Calculations on SrHfZr2N4 in R3m, rhombohedral with the Boltzmann equation for a metal (r2SCAN, scaled by Ziman's formula, with PBEsol's spin-orbit correction) yield a Ziman resistivity ρ_e-ph at T = 77 K (r²SCAN plus SOC correction, if any) of 3.60 uOhm cm.
Calculations on iron(III) tantalate in P21/c, monoclinic with r2SCAN+U, with HSE06's ε∞ yield a static ε_r of 65.6.